First-principles data

crystal & symmetry & system & theory & remark & result \\
\hline
orthorhombic Ge3 Ni8 Si1 & Imm2, no. 44 & neutral vacant Ni site (site 1 of 5), 36-atom supercell & PBEsol & - & electronic density of states near the Fermi level (within about 0.4 eV) 0.558 states/eV per atom \\
HfNi2Te3 & C2/m & (110) surface, 11.2 Å film & optPBE-vdW & - & electronic density of states near the Fermi level (within about 0.2 eV) 0.642 states/eV per atom \\
Ta$_{2}$GaC MAX phase & - & P-on-C substitution, 1-in-8 replacement & r2SCAN & - & unit cell dimension a 3.152 Å; c-axis length 13.52 Å; average distance from the dopant site to its 6 nearest neighbors 2.329 Å; volume change per atom 2.686 % \\
cubic In1 Mg1 Pt1 & F$\bar{4}$3m, no. 216 & - & PBEsol & without LO-TO splitting & maximum zone-center phonon frequency (no LO-TO splitting) 234 1/cm \\
orthorhombic Nb5 Ru1 & Cmmm, no. 65 & - & PET-OMAD-S (machine-learned potential) & - & mean atomic volume 16.8 Å³ per atom \\
RuRhAlSi & F-43m & neutral Al vacancy, 32-atom cell & HSE06 & - & electronic density of states near the Fermi level (within about 0.4 eV) 0.113 states/eV per atom \\
β1-Cu$_{3}$Al & - & Ru-on-Cu substitution (next to 4 Al and 4 Cu), 1-in-24 replacement & r2SCAN & - & unit cell dimension a 5.794 Å; average distance from the dopant site to its 8 nearest neighbors 2.547 Å; volume change per atom 0.601 % \\
orthorhombic Cr1 Ir2 Rh1 & Ama2, no. 40 & Ru-on-Rh substitution, 1-in-8 replacement & PBEsol & - & substitutional energy -0.04 eV \\
tetragonal Al4 Ru5 Ti1 (110) & P4/mmm, no. 123 & 6.4 Å thin film & HISS & doubtful: it includes the strain energy of another functional's geometry & γ$_{surf}$ 2.69 J m⁻² \\
orthorhombic La1 Lu2 S6 Sc1 & Pmn2$_{1}$, no. 31 & - & r2SCAN & - & direction-averaged hole mass m$_{h}$ (harmonic mean) 0.643 m0; formation energy referenced to the Pnma phases of LaLuS$_{3}$ and ScLuS$_{3}$ 6.959 meV/atom \\
monoclinic Al2 Ga2 Pd2 Sc3 & Pm, no. 6 & - & LDA & doubtful: it includes the strain energy of another functional's geometry & formation energy referenced to the P$\bar{6}$ phases of Sc$_{3}$Pd$_{2}$Ga$_{4}$ and Sc$_{3}$Pd$_{2}$Al$_{4}$ -19.41 meV/atom \\
Ti3TaMo8 & Immm & - & r2SCAN & - & unit cell dimension a 4.451 Å; unit-cell parameter b 8.895 Å; c-axis length 9.610 Å \\